First-principles data

When one H2 molecule in ZnSnO₃ glass (at the migration bottleneck of one glass model, centred 1.66 Å from the nearest atom before gas insertion, tightest contact 1.68 Å from guest H to host O) is calculated with r2SCAN on r2SCAN+rVV10 geometries (remark: not checked against measurements; a learned potential made the glass; for the intact gas, which may also react with the glass; the gas reacts beyond the saddle; the energy may include a settling of the glass; a lower path may be missing), the permeation activation energy EP (maximum along the most favorable pathway through the glass, measured from the free gas) is 1.95 eV.
We ran r2SCAN+rVV10 on one CH4 molecule in GeS₂ glass (at the migration bottleneck of one glass model, centred 2.28 Å from the nearest atom before gas insertion, tightest contact 2.67 Å from guest H to host S) (remark: not checked against measurements; a learned potential made the glass; what the saddle joins is unconfirmed; the barrier is only a lower bound for its path; one of the path's saddles is unconfirmed, so the barrier may be too low) and found that its permeation activation energy EP (maximum along the most favorable pathway through the glass, measured from the free gas) is 0.77 eV, its activation energy for diffusion, from the most stable site to the top of the easiest path through the glass is 1.06 eV and its ZPE correction to the permeation barrier is 0.07 eV.
When one He atom in TiSi₂O₆ glass (at one cell's bottleneck, in a ring of 3 Ti, 4 Si and 7 O atoms, centred 2.07 Å from the nearest atom of the undisturbed glass, closest contact He to O 2.25 Å) is calculated with rev-vdW-DF2 on r2SCAN+rVV10 geometries (remark: not checked against measurements; a learned potential made the glass), the permeation activation energy EP (maximum along the most favorable pathway through the glass, measured from the free gas) is 0.28 eV and the activation energy for diffusion, from the most stable site to the top of the easiest path through the glass is 0.33 eV.
When one Kr atom in Si₂₂C₂₂O₃₃H₆₆ model of organosilicate glass (SiCOH) with a methyl-to-silicon ratio of 1 (at the migration bottleneck of one glass model, centred 1.68 Å from the nearest atom before gas insertion, tightest contact 2.78 Å from guest Kr to host H) is calculated with rev-vdW-DF2 on r2SCAN+rVV10 geometries (remark: not checked against measurements; the glass is a bond-switching model; what the saddle joins is unconfirmed; the top is approximate, as no saddle converged), the permeation activation energy EP (maximum along the most favorable pathway through the glass, measured from the free gas) is 0.46 eV and the activation energy for diffusion, from the most stable site to the top of the easiest path through the glass is 0.72 eV.
When one He atom in B-doped silica glass with B/Si = 4/15 (simulated as Si₃₀B₈O₇₂) (at one cell's bottleneck, in a ring of 8 Si, 2 B and 10 O atoms, centred 2.48 Å from the nearest atom of the undisturbed glass, closest contact He to O 2.55 Å) is calculated with rev-vdW-DF2 on r2SCAN+rVV10 geometries (remark: not checked against measurements; the glass is a bond-switching model), the permeation activation energy EP (maximum along the most favorable pathway through the glass, measured from the free gas) is 0.10 eV and the activation energy for diffusion, from the most stable site to the top of the easiest path through the glass is 0.16 eV.
When one He atom in Y₂O₃ glass is calculated with rev-vdW-DF2 on r2SCAN+rVV10 geometries (remark: not checked against measurements; a learned potential made the glass; in some cells counted from a lower form of the glass), the permeation energy barrier ΔE_perm (top of the easiest pathway through the glass, with the free gas as zero), median value for 5 cells is 1.48 eV and the median of ETS − E_min for diffusion over 5 cells (TS: highest point of the easiest path through the glass, min: lowest-energy site) is 1.16 eV.
We ran PBE0-D3(BJ) on r2SCAN+rVV10 geometries on one Ar atom in LaAlO₃ glass (at one cell's bottleneck, in a ring of 1 Al, 4 La and 5 O atoms, centred 1.65 Å from the nearest atom of the undisturbed glass, closest contact Ar to O 2.60 Å) (remark: not checked against measurements; a learned potential made the glass; bonds of the glass change) and found that its permeation activation energy EP (maximum along the most favorable pathway through the glass, measured from the free gas) is 2.49 eV and its activation energy for diffusion, from the most stable site to the top of the easiest path through the glass is 1.69 eV.
When one Ar atom in Hf₂Si₂O₅N₂ glass (at one cell's bottleneck, in a ring of 3 Hf, 1 Si, 3 N and 1 O atoms, centred 2.22 Å from the nearest atom of the undisturbed glass, closest contact Ar to N 2.50 Å) is calculated with r2SCAN on r2SCAN+rVV10 geometries (remark: not checked against measurements; a learned potential made the glass), the permeation activation energy EP (maximum along the most favorable pathway through the glass, measured from the free gas) is 3.70 eV and the activation energy for diffusion, from the most stable site to the top of the easiest path through the glass is 3.24 eV.